Simulation summary

| Crystal | Space group | Case | Functional | Remark | Result |
|---|---|---|---|---|---|
| anatase titanium dioxide | I41/amd | Mg-on-Ti substitution, net spin moment: 2 μB for charge +2, 1 μB for charge +1 | DD-r²SCAN | the same atoms are lower as another defect; such values missed their lab check | vertical emission energy for recombination of a conduction band electron with the defect in charge state +2 1.72 eV |
| the reaction ZrF4* + Al* → ZrF3* + AlF* on Al-terminated D023-ZrAl3(110) | - | - | harmonic transition-state theory on r²SCAN+rVV10//rev-vdW-DF2 | the same calculation in rev-vdW-DF2 missed its lab check on barriers; the saddle is only one stage's, and another may be higher; DFT didn't follow the whole path | log10(kf/s⁻¹) at 200 °C, per site at unit coverages -1.7; log10(kf/s⁻¹) at 300 °C, per site at unit coverages 0.9; log10(kf/s⁻¹) at 400 °C, per site at unit coverages 2.7; log10 of the reverse rate constant in s⁻¹ at 300 °C, per site at unit coverages 8.5 |
| AuAl2 | Fm-3m | Zr migration by the vacancy mechanism, on Al's site, paired with a vacancy of Al | DFT (r2SCAN) | - | zirconium Bader net charge in the minimum-energy state 1.44 e; magnetic moment of the zirconium atom in the minimum-energy configuration 0 μ_B; relaxation volume in the lowest-energy state 4.1 Å^3; nearest zirconium-gold separation in the lowest-energy state 2.80 Å; nearest zirconium-aluminum separation in the lowest-energy state 2.81 Å |
| WOF4* dissociation into WF4* and O* on the Si-terminated (112) surface of tetragonal WSi2 with 18.5 preadsorbed W atoms per nm² | - | 1.24 nm² of surface per periodic cell | rev-vdW-DF2 | this method missed its lab check on clean surfaces' barriers; the barrier may be too high, as the path starts above the reactants' lowest state; the surface itself rearranges; the layer is metastable; it binds differently on the clean surface; the clean surface's value is doubtful; further bonds break past the saddle | transition-state destabilization relative to the clean surface, both energies referenced to the gas (positive = less stable) -5.35 eV |
| hydroxylated MgO(111), with 13.1 bridging OH per nm², after replacing 9.8 OH per nm² by Cl | - | 0.92 nm² cell | r²SCAN+rVV10 | a rebuilt layer, which a real surface needn't reach | mean Bader charge per added chlorine atom bonded to 2 Mg -0.86 e; r(Cl-Mg), average bond length for added Cl atoms bonded to 2 Mg 2.366 Å |
| the aqueous cleavage of the Si-Si bond of SiH(SiH3)2-SiH3 (a cluster model of silicon) by HF2⁻ | - | 1 further explicit water, etchant at 1 mol/L, an alternative to the lowest path found, associative path | DLPNO-CCSD(T)/CBS//B3LYP-D4 plus ωB97M-V/SMD solvation | this method missed its lab check; with so few waters the barrier may be far off | activation free energy at 25 °C (largest rise from the reactants or any earlier minimum) 134.6 kJ/mol |
| bare Ir(100) following iodine adsorption, 13.6 × 10¹⁴ cm⁻² I added | - | reaction HI(g) → I(surface) + 1/2 H2(g), simulation cell with a 1.18 nm² cross-section parallel to the surface | r²SCAN+rVV10 | this method missed its lab check; a rebuilt layer, which a real surface needn't reach | average reaction energy from zero to this coverage -1.23 eV |
| amorphous SiO2 with 1.4 free OH per nm² | - | etch step (*O)3Si(OH) + HF(g) + HF(g) → (*O)3SiF + HF(g) + H2O(g) (HF replacing OH, with a second HF as the proton's relay), at the Si that starts bonded to O at 1.62, O at 1.64, O at 1.64 and O at 1.66 Å, whose 1.62 Å bond breaks, 1.45 nm² cell | transition-state theory on HSE06-D3(BJ)//r²SCAN+rVV10 with a ωB97M-V cluster correction | r2SCAN+rVV10 missed its lab check on barriers; one patch of a glass that a learned potential made; one site of one small amorphous model; other bonds change too; the surface is metastable, as it has a lower form | log10(k/s⁻¹) for barrier crossing from the adsorbed state at 25 °C -4.5; log10(k/s⁻¹) for barrier crossing from the adsorbed state at 250 °C 2.4; log10(k/s⁻¹) for barrier crossing from the adsorbed state at 600 °C 5.9 |
| clean (100) surface of TiN | - | Cl atom (in Cl2Si; bonded to Si, and to Ti of the surface; one of 2 alike) of the adsorbed product of the step SiCl3* → SiCl2* + Cl* (earlier: Si2Cl6 dissociates at its bond to SiCl3; SiCl3 = trichlorosilyl), coverage 0.86 × 10¹⁴ cm⁻² | RPBE ΔSCF on r²SCAN+rVV10 geometries | not checked against measurements; the program warned about the relaxation's electronic state; the product may have lower forms | ΔBE(Cl 2p3/2) vs. Cl bonded to Si in Si2Cl6(g) (adsorbate-free surface work function Φ added) -3.97 eV |
| gaseous Zr(SiH3)(NMe2)3 | - | name: tris(dimethylamido)(silyl)zirconium | binary-encounter-Bethe (BEB) theory on Hartree-Fock orbitals with an ωB97M-V threshold | not checked against measurements | maximum total electron ionization cross section σ_max 31.7 Å²; electron energy E_max at peak ionization cross section 72 eV |
| bare zinc-blende ZnS(110) | - | etch step CH3Cl(g) → CH3 (on 1 S) + Cl (on 1 Zn) (CH3Cl breaking its C-Cl bond), simulation cell with a 1.22 nm² cross-section parallel to the surface | rev-vdW-DF2//r²SCAN+rVV10 | not checked against measurements | E_ads before reaction (negative = bound) -0.49 eV; reaction energy relative to the separated reactants -0.51 eV |
| Pt | Fm-3m | Zn on Pt's site at the 1/2⟨110⟩ edge dislocation, Burgers vector 1/2⟨110⟩, line along ⟨112⟩, glide plane (111), one defect per 9.6 Å of line | DFT (PBEsol) | - | bulk value of the shortest Zn bond length 2.74 Å; Löwdin partial charge of Zn in bulk material 1.01 e |
| InN (P63mc) with C on 2.78% of the In sites (8.9×10²⁰ cm⁻³) | - | periodic array of neutral dopants, at the undoped r2SCAN lattice, site symmetry m, no spin-orbit coupling | LAK on r²SCAN geometries | not checked against measurements | doping-induced valence band edge shift (aligned at the host cores) -0.028 eV; Bloch character retained by the valence band edge 73 %; C character at the top of the valence band 0.1 %; doping-induced conduction band edge shift (aligned at the host cores) -0.136 eV; retained spectral weight at the conduction band minimum (CBM) 72 %; C share of the CB edge 0.8 % |
| HfSiO4 | I41/amd | F on O's site next to a vacancy of O, charge -2, spin 1/2, about Cs symmetry, nucleus: O with 1 Si at 1.64 Å and 2 Hf at 2.05 to 2.32 Å, 2.32 Å from the atom with the most spin, mean of 2 alike | PBEsol on HSE06 geometries | - | isotropic part of the ¹⁷O hyperfine tensor -1.95 MHz; ¹⁷O dipolar hyperfine coupling T (A∥ = a_iso + 2T) -2.74 MHz; CQ(¹⁷O) -3.00 MHz; ∫(ρ↑ − ρ↓) dV over the atom's Voronoi cell 0.024 electrons |
| theta-Al2O3 | C2/m | F on O's site next to N on O's site, charge +1, spin 1/2, on the O site with 3 Al at a mean 1.83 Å and the O site with 3 Al at a mean 1.79 Å, about C1 symmetry, nucleus: Al with 4 O at 1.86 to 1.99 Å and 1 N at 1.88 Å, 1.88 Å from the atom with the most spin | r²SCAN on HSE06 geometries | the sign means little, as η is near 1 | ²⁷Al CQ -11.7 MHz |
| MgCl2(10-14) | - | ligand transfer Cl* + HI → I* + HCl, which hands I to a top Mg atom (originally bonded to 5 Cl), 1.56 nm² cell | r²SCAN+rVV10 | the saddle may be that of another motion | ZPE correction to Ea (from the adsorbed state) 0.02 eV; change in zero-point energy from the separated reactants to the transition state 0.04 eV |
| AlN(0001) with F at three quarters of a monolayer relative to top Al, after HF adsorption of 2.0 per nm² | - | removal of one surface atom as AlF3(g), simulation cell with a 1.00 nm² cross-section parallel to the surface | HSE06//r²SCAN+rVV10 | not checked against measurements; a rebuilt layer, which a real surface needn't reach; an upper bound; the polar slab has an unscreened field | E_rem, lowest value among the sites found, any ligands sourced from the surface 4.51 eV |
| ruthenium dioxide (RuO2) | P42/mnm | rutile-type structure, shear on (110) along [001], other stresses relaxed | DFT (r2SCAN) | run without spin, though a magnetic state lies lower at the highest stress; past the first instability in r2SCAN | minimum phonon frequency over q-points commensurate with a small supercell at a shear strain of 28% (excluding acoustic modes at Γ, imaginary given as negative) -6.29 THz |
| diamond (carbon) | - | complex of Si at a substitutional site and Mg at a substitutional site, global-minimum configuration found for each charge state | hybrid DFT (HSE06) | - | variation in defect formation energy with Fermi level at the top of the valence band, charge state +1, isotropic volume change of -1.5% 693 meV; variation in defect formation energy with Fermi level at the top of the valence band, charge state +1, isotropic volume change of +1.5% -684 meV; formation energy shift for q = +1 at EF = EV under -2% in-plane biaxial strain on (001), energetically preferred orientation 1663 meV; formation energy shift for q = +1 at EF = EV under +2% in-plane biaxial strain on (001), energetically preferred orientation -1502 meV; change in defect formation energy at -1% strain under uniaxial stress along [110] for charge state +1, most favorable orientation, Fermi level at the VBM 264 meV; change in defect formation energy at +1% strain under uniaxial stress along [110] for charge state +1, most favorable orientation, Fermi level at the VBM -514 meV |
| β-Si3N4(0001) surface terminated with 6.0 NH2 and 6.0 NH per nm² | - | band of the antisymmetric N-H stretch of NH2 bonded to Hf (the lower in wavenumber of 2 such; one mode per cell) at the reacting site after the step N-HfCl2(NH2)* + NH3 → N-HfCl(NH2)2* + HCl (earlier: HfCl4 binds at N-H and loses Cl as HCl, then NH3 replaces the grafted group's Cl with NH2, releasing HCl), cell covering 1.5 square nanometres | DFT (PBEsol) | not checked against measurements; the product may have lower forms; rough, from few k-points | IR intensity per cell summed over both in-plane directions 1.8 km/mol |
| antiferrodistortive strontium titanate | - | Ag-on-Ti substitution, net spin moment: 2 μB for charge -1, 1 μB for charge -2 | DD-r²SCAN | depends on the cell's size; may include a distortion of the host itself; such values missed their lab check | Franck–Condon relaxation energy in charge state -1 after a vertical transition from charge state -2 1.01 eV; dimensionless Huang–Rhys coupling constant S for the defect relaxing in charge state -1 from its charge -2 geometry 39; effective phonon energy at charge -1, -1/-2 configuration coordinate 20 meV; Franck–Condon relaxation energy in charge state -2 after a vertical transition from charge state -1 1.05 eV; dimensionless Huang–Rhys coupling constant S for the defect relaxing in charge state -2 from its charge -1 geometry 40; effective phonon energy at charge -2, -1/-2 configuration coordinate 20 meV |
| second transition state for Al–As bond cleavage in AlCl2(H2O)-AsH2 (AlAs cluster model) by H3PO4 in aqueous solution | - | 3 further explicit waters, etchant at 1 mol/L, a path on which the metal first binds the new group; at this point: Al-O forms | ωB97M-V/SMD//B3LYP-D4 | - | Al(central)–As(leaving) Wiberg index 0.52; IAO partial charge of the central Al 1.06 e; leaving-arsenic IAO charge 0.31 e; Wiberg index of the developing Al···O bond 0.11 |
| an adatom of H on free-standing monolayer WSi2N4 | - | - | hybrid DFT (HSE06) | such sites, shapes and spins missed their lab check | Bader net charge on hydrogen in charge state 0 -0.69 e; N_↑ − N_↓ (q = -1) 0.0 μ_B; d_min(H–Si) in charge state -1 1.48 Å; Bader net charge on hydrogen in charge state -1 -0.70 e |
| zinc-blende AlAs | F-43m | Al on As's site, net spin 2 μB at charge 0 and 1 μB at charge -1 | HSE06 + one-dimensional multiphonon theory | from an extrapolated curve; other routes probably dominate; such values missed their lab check badly, and real capture can be far faster | electron-capture cross section of the 0 charge state at room temperature, direct multiphonon process 1e-20 cm²; electron-capture cross section of the 0 charge state at 150 K, direct multiphonon process 7.6e-23 cm²; electron-capture cross section of the 0 charge state at 450 K, direct multiphonon process 1.8e-19 cm²; electron trapping coefficient at room temperature via direct multiphonon emission, trap charge state 0 prior to capture 2e-13 cm³/s; activation energy of the electron capture cross-section near 300 K, charge state 0 0.19 eV; hole capture cross-section σp at room temperature via direct multiphonon emission, defect charge q = -1 before capture 6e-21 cm² |
| the aqueous cleavage of the Si-N bond of SiH(OH)2-NHSiH3 (a cluster model of silicon nitride) by OH⁻ with N(CH3)4⁺ | - | 3 further explicit waters, etchant at 1 mol/L, its parts already together, associative path | B3LYP-D4/C-PCM | this method missed its lab check; ωB97M-V's Si-N barriers are far below those from measured etch rates | free energy rise between the two structures that determine the ωB97M-V barrier (25 °C) 79.7 kJ/mol |
| [Zr(C2H4NO2)2(OH)3]⁻ anion in water | - | pentagonal bipyramidal, singlet, ligand bound by 2 amine N and 2 carboxyl O; ligand, in any protonation state: glycinate | ωB97M-V/SMD//B3LYP-D4 with no outer waters | - | lowest Zr–O(carboxyl) Wiberg bond index 0.38; Zr–O(ligand carboxyl) Wiberg bond order (max.) 0.41; Zr–N(amino) WBI 0.33; lowest Zr–hydroxide bond order (Wiberg) 0.73; Zr–OH Wiberg bond order (highest value) 0.75 |
| a-InZnO (In:Zn = 1:1) | - | O atom (bonded to 3 In and 1 Zn; 2.14 Å from the defect) at an O vacancy with one H 3.4 Å away (charge -1; as H on metal; the missing O was bonded to 3 In and 1 Zn; the metals nearest to the vacant site are Zn at 1.6 Å, In at 1.9 Å, In at 1.9 Å, In at 2.8 Å and In at 3.4 Å) | LAK on r²SCAN geometries | such values missed their lab check; a learned potential made the glass; it may ionize in a larger cell; metals trap two of the electrons, and in HSE06 such forms are almost never as stable as charge +1 | ¹⁷O NMR quadrupolar coupling parameter C_Q 3.25 MHz |
| diffusion of the Co self-interstitial along the coincidence interface of Si-terminated CoSi2(111) with N-terminated WC-type TaN(0001) | - | domain-matched at 7:12 surface unit cells, 10.9° twist, TaN carrying strains of -2.2% and -2.2% | DFT (PBEsol) | the same calculation in r2SCAN missed its lab check; an idealized interface; not relaxed in its magnetic state; a lower structure may exist; the clean interface may be only metastable | energy of the defect at the boundary minus that of the same defect in bulk CoSi2 -0.12 eV |
| tin disulfide (SnS2) | P-3m1 | 1T, tensile strain along [2-1-10] with all other stresses allowed to relax | HSE06 on r²SCAN+rVV10 geometries | past the first instability in r2SCAN+rVV10; on a coarse k-mesh that may miss the band edges | bandgap at the maximum stress of the r2SCAN+rVV10 stress–strain curve 0.66 eV |
| reaction MoCp2Cl2* → MoCp2Cl* + Cl* on Mo(110) precovered with 11.4 H per nm² | - | 1.75 nm² of surface per periodic cell | harmonic transition-state theory on optB88-vdW//rev-vdW-DF2 | the same calculation in rev-vdW-DF2 missed its lab check on clean surfaces' barriers; any barrier to entering the layer is left out; may be too fast, as any rise to the separated fragments isn't counted | common logarithm of the reaction probability per surface collision from the gas phase at 300 °C, layer blocking not included 0.0 |
| Mg-for-Sc substitution at the Σ11 (113) symmetric [1-10] tilt GB in Al3Sc (L1_2) | - | Sc substitutional site, 2.6 Å off the boundary plane, 1 solute/1.11 nm² | DFT (r2SCAN) | not checked against measurements | segregation energy relative to a substitutional site in bulk Al3Sc (negative = favorable segregation) 0.00 eV |
| HfO2 | Pca21 | N on O's site next to N on O's site, charge +1, spin 1/2, on the O site with 3 Hf at a mean 2.10 Å and the O site with 3 Hf at a mean 2.10 Å, about C1 symmetry, nucleus: O with 4 Hf at 2.10 to 2.31 Å, 2.52 Å from the atom with the most spin | hybrid DFT (HSE06) | the electron may be partly the host's own | principal component of A(¹⁷O) with the smallest absolute value -2.34 MHz; intermediate-magnitude principal value of the ¹⁷O hyperfine tensor -2.49 MHz; ¹⁷O principal hyperfine coupling constant (largest in magnitude) -7.06 MHz; A_iso^core(¹⁷O) 0.85 MHz |